DFT results

optB86b-vdW predicts that Ti2Zr2N in P4/mmm has a density of states within about 0.4 eV of the Fermi level of 0.983 states/eV per atom.
HSE06 predicts that BaScP in P4/nmm has a density of states within about 0.4 eV of the Fermi level of 0.581 states/eV per atom.
PBEsol predicts that ordered Ba0.5Sr0.5F in C2/m has a density of states within about 0.4 eV of the Fermi level of 0.390 states/eV per atom.
WC gives ZrCu4Ga in F-43m a density of states within about 0.4 eV of the Fermi level of 0.593 states/eV per atom.
PBEsol gives Ti5VC6 in P-3m1 a density of states within about 0.4 eV of the Fermi level of 0.237 states/eV per atom, a shear modulus (Hill average) of 199.7 GPa, a Young's modulus (Hill average) of 483.2 GPa, an elastic constant C11 of 538.5 GPa, an elastic constant C12 of 136.4 GPa and an elastic constant C13 of 156.4 GPa.
r²SCAN predicts that Ba3FeBi2O9 in P-3m1 (at 1.5 GPa) has a density of states within about 0.4 eV of the Fermi level of 0.081 states/eV per atom, a spin polarisation near the Fermi level of -22.47 % and a largest spin moment on one atom of 3.863 μB.
PBEsol gives ordered La3As1.5P0.5 in Cm a density of states within about 0.4 eV of the Fermi level of 0.874 states/eV per atom, a highest zone-centre vibration of the computed cell of 253.0 cm⁻¹ and an energy of mixing from La3P2 and La3As2 in the P-3m1 structure of 1.490 meV/atom.
r²SCAN predicts that Ti4ZrV3Ge4 in I-42m has a density of states within about 0.4 eV of the Fermi level of 0.679 states/eV per atom, a shear modulus (Hill average) of 52.03 GPa, a Young's modulus (Hill average) of 139.5 GPa, a highest zone-centre vibration of the computed cell of 352.5 cm⁻¹, a Poisson's ratio (Hill average) of 0.341 and a longitudinal speed of sound in a polycrystal of 5.831 km/s.
r2SCAN+rVV10 gives CoMn in Pm-3m a density of states within about 0.4 eV of the Fermi level of 0.776 states/eV per atom, a spin polarisation near the Fermi level of 68.48 % and a largest spin moment on one atom of 3.081 μB.
HSE06+D3(BJ) predicts that TaWMo2S8 in P3m1 (+1.5% biaxial strain in the (0001) plane, other dimensions held) has a density of states within about 0.4 eV of the Fermi level of 0.150 states/eV per atom, an energy relative to the unstrained cell of 7.637 meV/atom and a mean in-plane stress, positive in tension of 4.670 GPa.
AM05 predicts that PdGaSn in F-43m has a density of states within about 0.4 eV of the Fermi level of 0.355 states/eV per atom.
BEEF-vdW gives Ag3SbO4 in P-43n (+2% uniaxial strain along [110]) a density of states within about 0.4 eV of the Fermi level of 0.410 states/eV per atom, an energy relative to the unstrained cell of 0.495 meV/atom and a uniaxial stress, positive in tension of 0.504 GPa.
TPSS predicts that θ-tantalum mononitride in P-6m2 has a density of states within about 0.4 eV of the Fermi level of 0.051 states/eV per atom.
r²SCAN predicts that BaSr3Hg4In4 in Pm has a density of states within about 0.4 eV of the Fermi level of 0.451 states/eV per atom.
HSE06 predicts that Ta4NbBi in Amm2 has a density of states within about 0.4 eV of the Fermi level of 0.505 states/eV per atom, a highest zone-centre vibration of the computed cell of 223.9 cm⁻¹ and an energy of mixing from Nb5Bi and Ta5Bi in the Cmmm structure of 3.352 meV/atom.
rSCAN predicts that trigonal barium disilicide has a density of states within about 0.4 eV of the Fermi level of 0.298 states/eV per atom.
vdW-DF3-opt1 gives PdCd in Pmma a density of states within about 0.4 eV of the Fermi level of 0.326 states/eV per atom.
v2-sregTM gives brownmillerite-type Ca2Co2O5 in Ima2 (remark: not the ground state) a density of states within about 0.4 eV of the Fermi level of 0.251 states/eV per atom, a spin polarisation near the Fermi level of -14.47 % and a largest spin moment on one atom of 2.833 μB.
PBEsol predicts that YAgAl in P-6m2 has a density of states within about 0.4 eV of the Fermi level of 0.635 states/eV per atom, a shear modulus (Hill average) of 44.28 GPa, a Young's modulus (Hill average) of 112.5 GPa, an elastic constant C11 of 162.9 GPa, an elastic constant C12 of 59.57 GPa and an elastic constant C13 of 52.54 GPa.
PBEsol gives Rh5Co in P4/mmm a density of states within about 0.4 eV of the Fermi level of 1.378 states/eV per atom, a shear modulus (Hill average) of 161.1 GPa, a Young's modulus (Hill average) of 405.0 GPa, an elastic constant C11 of 516.0 GPa, an elastic constant C12 of 118.7 GPa and an elastic constant C13 of 203.6 GPa.
LDA gives Ni4In5Sn3 in P-43m (remark: doubtful: the k-mesh, or the interpolation on it, may be too coarse) a density of states within about 0.4 eV of the Fermi level of 0.436 states/eV per atom.
PBEsol predicts that TiNbZr4Zn6 in I4/mmm has a density of states within about 0.4 eV of the Fermi level of 0.683 states/eV per atom and a highest zone-centre vibration of the computed cell of 252.0 cm⁻¹.
r²SCAN predicts that Ti2ZnAl3 in P6_3/mmc has a density of states within about 0.4 eV of the Fermi level of 0.606 states/eV per atom.
PBEsol gives Al3Pb in Pm-3m (remark: doubtful) a density of states within about 0.4 eV of the Fermi level of 0.481 states/eV per atom.